Within DFT-r2SCAN, a Zn atom (neighbours O at 1.95, 1.98 and 1.99 Å; nearest metal Zn at 2.65 Å; 2.04 Å from the defect) at an O vacancy holding one H (charge 0; as H on metal; the missing O was bonded to 1 In and 3 Zn; nearest metals Zn at 2.0 Å, Zn at 2.2 Å, Zn at 2.3 Å, In at 2.4 Å and Zn at 2.7 Å) in amorphous In-Zn mixed oxide with a molar In-to-Zn ratio of 1:2 (remark: not checked against measurements; a learned potential made the glass; it may ionize in a larger cell; the isotropic part lacks core polarization; this form is never the stable one in HSE06) is found to have an isotropic ⁶⁷Zn hyperfine coupling of 234 MHz, a principal ⁶⁷Zn hyperfine value (smallest in size) of 222 MHz, a principal ⁶⁷Zn hyperfine value (middle in size) of 226 MHz and a principal ⁶⁷Zn hyperfine value (largest in size) of 254 MHz.
C out-diffusion at the Al/Co-terminated CoAl(110) surface (absorbed C (up to 2.15 Å deep) to adsorbed, each in its lowest-energy site, 1.5 atoms/nm²) was studied in RPBE on rescaled rev-vdW-DF2 geometries (remark: not checked against measurements), where its overall barrier (without zero-point energy) equals 0.53 eV.
Al-doped monoclinic HfO2 (P21/c) with Al on 12.5% of cation sites and charge-compensating vacancies on 3.12% of O sites (stress-free, Hf28Al4O62 SQS supercell, one configuration) was studied in DFT (LDA) (remark: not checked against measurements), where its mean optical permittivity equals 4.82.
Within transition-state theory on RPBE with r²SCAN+rVV10's prefactor, a single Cu adatom on Cu(111) with Sn in a quarter of its top layer (remark: not checked against measurements; the added element's arrangement is assumed; the prefactor is assumed, and may be tenfold off) is found to have a rate per path of exchange with a surface atom (25 °C) of 0.039 s⁻¹, a rate per path of exchange with a surface atom (100 °C) of 23 s⁻¹, a rate per path of exchange with a surface atom (250 °C) of 35000 s⁻¹ and a rate per path of exchange with a surface atom (400 °C) of 2e+06 s⁻¹.
the gas-phase ion-pair formation e⁻ + Mo(O)EtCl → MoOCl⁻ + C2H5⁺ + e⁻ was studied in r²SCAN-D4//ωB97X-D3(BJ) (remark: not checked against measurements; a ground state's spin is unsure), where its thermochemical threshold energy at 0 K equals 9.43 eV.
Within rev-vdW-DF2, the reaction CH3OH* → CH3* + OH* on Ru(0001) precovered with 1.9 (EtCp) per nm² (1.59 nm² cell) (remark: this method missed its lab check on clean surfaces' barriers; a structure isn't fully relaxed; it binds differently on the clean surface; the clean surface's cell may differ in width) is found to have an energy of the transition state less that on the clean surface, both relative to the gas of 0.01 eV.
Within r²SCAN + Boltzmann transport with a constant relaxation time, S-phase Al2CuMg (structure optimized with r2SCAN, axes chosen so that b > c > a) (remark: this method missed its lab check on Hall coefficients for a constant mean free path) is found to have an ordinary weak-field Hall coefficient at 295 K (negative if electron-like) (field along a) of 1.25 ×10⁻¹⁰ m³/C, an ordinary weak-field Hall coefficient at 295 K (negative if electron-like) (field along b) of 1.92 ×10⁻¹⁰ m³/C, an ordinary weak-field Hall coefficient at 295 K (negative if electron-like) (field along c) of 2.36 ×10⁻¹⁰ m³/C and an ordinary weak-field Hall coefficient at 295 K (negative if electron-like) (averaged over directions) of 1.84 ×10⁻¹⁰ m³/C.
the gas-phase reaction MoO2Br2 + Si(CH3)(OSiH3)3 → MoO(OSi(OSiH3)3)(CH3)Br2 (second reactant: a molecular model of a methyl; surface modeled: a low-k organosilicate) was studied in PW6B95-D3(BJ)//ωB97X-D3(BJ) (ωB97X-V for some structures) (remark: not checked against measurements; another of the model's groups binds in the highest saddle, which may lie too low), where its activation enthalpy at 298 K (from separated reactants, singlet path) equals 116.2 kJ/mol.
an O vacancy near the HfO2-on-Si(001) interface after N addition to the defect (0.3 Å into the amorphous HfO2 from interface 1, the upper (001) face of Si against HfO2) was studied in HISS (remark: one site in one model; includes a wider rearrangement of the stack; not checked against measurements), where its binding energy (positive if bound) relative to a free N atom (charge +1 before and after) equals 7.84 eV.
Within RPBE + defect scattering theory, substitutional Cl on the Al site in Al3Hf (I4/mmm) (Al on 2b sites, Al3Ti prototype (D0_22)) (remark: not checked against measurements) is found to have a residual resistivity in the dilute limit (averaged over directions) of 20.2 μΩ cm per at.%.
the gas-phase dissociative ionization e⁻ + GaMe3(NHMe2) → GaMe3⁺ + HNMe2 + 2 e⁻ was studied in ωB97M-V//ωB97X-D3(BJ) (remark: not checked against measurements), where its thermochemical threshold energy at 0 K equals 9.43 eV.
Within r²SCAN+rVV10, t-phase Hf0.5Zr0.5O2 (P42/nmc) with 3.12% Mg (cation-site basis) and 1.56% compensating O vacancies (O-site basis) (εxx = εyy = +1% referred to the polar phase's (111) plane, this phase's own lowest-energy orientation, one SQS realization, Zr16Hf15MgO63) (remark: the tetragonal cell is distorted, and is tetragonal only on average) is found to have a mean Born effective charge of Mg of 2.28 e, a mean Born effective charge of Hf of 5.23 e, a mean Born effective charge of Zr of 5.33 e and a mean Born effective charge of O of -2.64 e.
Al(N(CH3)2)2(EtCp) adsorbed on Al/Ir-terminated IrAl(110) was studied in detailed balance with unit sticking on optB88-vdW//rev-vdW-DF2 (remark: the same calculation in rev-vdW-DF2 missed its lab check on binding energies), where its log10 of the desorption rate constant in s⁻¹ (200 °C) equals -13.8, its log10 of the desorption rate constant in s⁻¹ (300 °C) equals -7.6 and its log10 of the desorption rate constant in s⁻¹ (400 °C) equals -3.3.
One Kr atom in regular-density glassy SiO2 (structure created by bond switching) (at the bottleneck of one simulation cell, within a ring of 8 Si and 8 O, centered 2.04 Å from the nearest atom of the unperturbed glass, shortest contact Kr···O 2.70 Å) was studied in r²SCAN+rVV10 (remark: this method missed its lab check on average over such films; the glass is a bond-switching model), where its barrier to permeation (highest point of the easiest path through the glass, relative to the free gas) equals 1.67 eV, its barrier to diffusion (highest point of the easiest path through the glass, relative to the lowest site) equals 1.96 eV and its zero-point correction to the barrier to permeation equals 0.02 eV.
Within DFT-r2SCAN, an In atom (bonded to 6 O; 2.68 Å from the defect) at interstitial H (charge +1; as a hydroxyl; nearest metals Zn at 2.3 Å, Zn at 2.4 Å, Zn at 2.5 Å, In at 2.5 Å and In at 2.7 Å) in InGaZnO4 (amorphous) (remark: such values missed their lab check, which had only other elements; a learned potential made the glass) is found to have a quadrupole coupling C_Q of ¹¹⁵In of -172 MHz and a field-gradient asymmetry η of 0.71.
Within RPBE//rev-vdW-DF2, *HCN → *CH + *N on Ir(111) predosed with carbon to 3.9 atoms nm⁻² (1.03 nm² of surface per periodic cell) (remark: not checked against measurements; the search may have missed a lower arrangement of the layer) is found to have a reaction energy (each species adsorbed separately) of -0.06 eV.